According to HSE06, Sc2HfN3 (I4/mmm, No. 139) has a bulk modulus K of 242 GPa.
According to PBEsol, Sr3Sc2O7 (I4/mmm, No. 139) has a bulk modulus K of 115 GPa.